N4Ti3W in P3m1; hybrid DFT (HSE06); bulk modulus 237 GPa
Ni3In2Au in P6/mmm; DFT-PBEsol; bulk modulus 128 GPa
Cu2TlBSe4 in I-4; DFT-PBEsol; bulk modulus 72 GPa
CoF6Mo in R-3; PET-OMat-S (machine-learned potential) (remark: not the ground state); bulk modulus 26 GPa
CGaMo2 in R3m; SevenNet-0 (machine-learned potential); bulk modulus 176 GPa
CuHfIr2 in P4/mmm; hybrid DFT (HSE06); bulk modulus 241 GPa
rhombohedral P; PET-OMAD-S (machine-learned potential); bulk modulus 71 GPa; vs expt.: bulk modulus = 46 GPa (rhombohedral, powder, high-pressure phase, extrapolated to zero pressure, diamond anvil XRD)
SrCaAgSb in F-43m; PET-OMAD-S (machine-learned potential); bulk modulus 38 GPa
IrLu2MgO6 in R-3; SevenNet-l3i5 (machine-learned potential); bulk modulus 113 GPa
SrZrF6 in Fm-3m; DFT (r2SCAN); bulk modulus 51 GPa
SSbSe2Zn in P-1; MACE-MPA-0+D3(BJ) (machine-learned potential); bulk modulus 29 GPa
Al2INaS3 in Cm; PET-MAD-S 1.6 (machine-learned potential); bulk modulus 28 GPa